r²SCAN+rVV10 gives AuCuO3 (space group Cc) a formation enthalpy of -0.37 eV/atom.

r2SCAN predicts that SnIrZr (space group P-62m) has a formation enthalpy of -0.81 eV/atom.